[DFT (LDA)] Heusler MnNi2Ge in No. 225: net magnetic moment = 1.01 μB per atom
[PBEsol0] orthorhombic Al4In4Sb7As in No. 42 (remark: doubtful: it includes the strain energy of another functional's geometry): energy of mixing from In8Sb7As and Al8Sb7As in the Fmm2 structure = 6.235 meV/atom
[PBE+D3] Mg2SnSiN4 in I-4, (100) surface, 9.4 Å film: electron affinity = 4.76 eV
[DFT (PBE)] tetragonal Zr2TiSnO8 in No. 119: density = 5.051 g/cm³, mean distance to the nearest neighbour = 1.925 Å, lattice constant a = 6.862 Å, lattice constant c = 6.662 Å, mean distance from Sn to its 4 nearest neighbours = 1.946 Å, mean distance from Ti to its 4 nearest neighbours = 1.821 Å
[SevenNet-0 (machine-learned potential)] L10 NiCu (110), d_slab = 14.2 Å: surface energy = 1.68 J/m²
[PBE0@PBE] InAlN2 in I-42d, (110) surface, 5.0 Å film: theoretical smallest direct gap = 2.585 eV [experiment: Al0.5In0.5N (alloy, wurtzite, P63mc): optical gap 2.56 eV (film, sputtered on sapphire, degenerate n-type 10^20-10^21 cm-3, Burstein-Moss shifted)]
[DFT (PBEsol)] monoclinic In2Ga3Al3N8 in No. 6, neutral aluminum-on-gallium antisite (site 1 of 3), cell size N_atoms = 32: mean outward shift of the defect site's first shell of neighbours = -0.044 Å, largest shift of a host atom = 0.048 Å
[MACE-MPA-0 (machine-learned potential)] vacancy-ordered double perovskite Rb2PdCl6 in No. 225: formation energy = -1.30 eV per atom
[DFT (PBE)] orthorhombic BaSrCoNiO5 in No. 47 (remark: doubtful: the cell and its end members may not have kept one structure): energy of mixing from Sr2CoNiO5 and Ba2CoNiO5 in the P4/mmm structure = 5.728 meV/atom
[DFT (PBE)] ZrTiO4 in I-4m2, (100) surface, 5.8 Å film: electron affinity = 4.15 eV
[HSEsol] W2NbReS8, free-standing 2D crystal: electron affinity = 4.03 eV
[PET-OMat-S+D3(BJ) (machine-learned potential)] Hf2SSe3 in P-3m1: bulk modulus = 38 GPa
[DFT (r2SCAN)] hexagonal SrAlSi in No. 187: lattice constant a = 4.251 Å, lattice constant c = 4.777 Å, density = 3.170 g/cm³, mean distance to the nearest neighbour = 2.778 Å, shortest distance between two atoms = 2.454 Å
[DFT (r2SCAN)] tetragonal Ti5Se4 in No. 87: lattice constant a = 9.680 Å, lattice constant c = 3.496 Å
[Stillinger-Weber (force field)] orthorhombic Hg2ZnSeTe2 in No. 44: shear modulus (Hill average) = 17.23 GPa, Young's modulus (Hill average) = 46.25 GPa, Poisson's ratio (Hill average) = 0.342, longitudinal speed of sound in a polycrystal = 3.109 km/s, transverse speed of sound in a polycrystal = 1.523 km/s, elastic Debye temperature = 164.2 K
[optB88-vdW] cubic ordered Ta0.25Nb0.75 in No. 225: volume = 18.1 Å³ per atom
[PBE+D4] monoclinic Bi2Sb2Se3Te3 in No. 6, free-standing 2D crystal, 2L (remark: doubtful): electron affinity = 4.46 eV
[hybrid DFT (HSE06)] trigonal Cs4PdPtC4 in No. 164, substitutional cobalt on the palladium site, 1 in every 4 substituted (remark: doubtful): net spin moment of the cell = 1 μB
[PW91] monoclinic GaAlS3 (010) in No. 9, d_slab = 9.6 Å: ionization potential = 6.23 eV
[rev-vdW-DF2] trigonal Sn5SiGe6 in No. 156, substitutional antimony on the tin site (site 4 of 5), dopant: Sb, 20%: theoretical gap between filled and empty levels = 0.000 eV
[HSE06@PBE] 2H-SiC (10-10) in No. 186, hydrogen-terminated film, 13.4 Å thick: theoretical smallest direct gap = 3.943 eV [experiment: bulk SiC (3C, F-43m): smallest direct gap 5.8 eV (X5v-X1c critical point transition, assigned with band calculation, reflectivity)]
[DFT (r2SCAN)] rhombohedral Al2O3 (11-20) in No. 148, d_slab = 4.8 Å: ionization potential = 7.23 eV
[DFT (PBEsol)] monoclinic Sr4Hf2ZrSnO12 in No. 10: energy of mixing from Sr2HfZrO6 and Sr2HfSnO6 in the Pmna structure = -6.207 meV/atom
[DFT (PBEsol)] orthorhombic NiSi (010) in No. 59, d_slab = 13.1 Å: surface energy = 1.92 J/m²
[DFT (PBE)] Sb2Te3, neutral tellurium-on-antimony antisite in a sheet, cell size N_atoms = 35: theoretical widest gap near the Fermi level = 0.509 eV, theoretical gap between filled and empty levels = 0.000 eV
[HSE06@PBE] cubic BSb: theoretical band gap = 1.19 eV
[DFT (PBEsol)] trigonal MgCdSSe (11-20) in No. 156, d_slab = 12.5 Å: theoretical band gap = 2.10 eV
[WC] ordered Mo0.5W0.5Se2, free-standing 2D crystal: electron affinity = 3.75 eV
[HSE06@PBE] NaNbO3, (10-11) surface slab, roughly 9 angstroms thick: ionization potential = 7.62 eV
[DFT (PBEsol)] Mo5As4 in I4/m, (110) surface, 13.5 Å film: mean distance to the nearest neighbour = 2.508 Å, distance between the film's outermost nuclei = 11.56 Å, shortest distance between two atoms = 2.471 Å
[DFT (r2SCAN)] cubic Ga4P3N in No. 215 (remark: doubtful: it includes the strain energy of another functional's geometry): energy of mixing from GaP and GaN in the F-43m structure = 166.7 meV/atom
[LAK] hexagonal Mg2Ti3O8 in No. 186, neutral magnesium vacancy defect (4-fold site), 26-atom supercell, elemental reference states (remark: doubtful: it includes the strain energy of another functional's geometry): formation energy = 8.86 eV